According to DFT (r2SCAN), bcc Mo Σ5 (210)[001] symmetrical tilt grain boundary with Cu impurity (on the most open Mo site of the GB, 1 solute/0.89 nm²) (remark: this method missed its lab check) has a segregation energy from a substitutional site in bulk Mo (negative if bound) of -0.27 eV.